- aqueous [Al(C2O4)2(H2O)2]⁻, octahedral, singlet, ligand bound by 4 carboxyl O; ligand, in any protonation state: oxalate: ωB97M-V/SMD//B3LYP-D4 with no outer waters min. WBI, Al–O(ligand carboxyl) 0.39, largest aluminum–carboxyl oxygen Wiberg bond order 0.41, Al–OH₂ bond order (Wiberg) 0.33